r²SCAN+D3(BJ) gives vanadium at the Mo position in MoS4W in P-6m2 (1/4 substitution) a unit cell dimension a of 3.176 Å, a c-axis length of 12.18 Å, an average distance from the impurity site to the 6 nearest atoms of 2.346 Å and a per-atom volume change ΔV/V_0 of -1.094 %.